First-principles data

r2SCAN+rVV10 gives amorphous Hf51Si38Al11 oxide (remark: a learned potential made the glass) a specific mass of 6.00 g/cc.